According to r2SCAN+rVV10, Al<sub>2</sub>SSe<sub>2</sub> monolayer, α-In<sub>2</sub>Se<sub>3</sub> structure, selenium-aluminum-sulfur-aluminum-selenium from the bottom (in a form with sixfold metals and the middle anion centred (AbCaB), on its own relaxed lattice) (remark: not checked against measurements) has an energy difference ΔE with respect to the polar phase of 375.90 meV per 5-atom cell.

At the DFT (LDA) level, an α-In2Se3-type monolayer of Ga2O3 (in a form with sixfold metals and the middle anion centred (AbCaB), on the polar form's lattice) (remark: not checked against measurements) shows an energy difference ΔE with respect to the polar phase of 73.75 meV per 5-atom cell.